Calculated properties

[GGA-PBE] rhombohedral As₂RuSn [R3m] (remark: doubtful: it includes the strain energy of another functional's geometry): formation energy = 0.1 eV/atom
[GGA-PBEsol] AgNaO [P4/mmm]: formation energy = -0.7 eV/atom